Computed values

DFT (r2SCAN) run on 4H-carborundum, silicon-vacancy-assisted migration of silicon-site tellurium, path: the lowest for long-range travel within one plane, charge +1 (remark: a rival form or path lies close; the supercell may bias an open shell's anisotropy; not checked against measurements) finished: lowest principal value of the elastic dipole difference, saddle point minus orientation-averaged ground state (positive = expansive) = 5.6 eV, second-largest eigenvalue of the migration dipole tensor P_sad − ⟨P_gs⟩, ground state averaged over its orientations, positive sign for dilation = 14.3 eV, largest principal value of the saddle-point elastic dipole tensor relative to the orientationally averaged ground-state dipole tensor (positive for lattice expansion) = 29.5 eV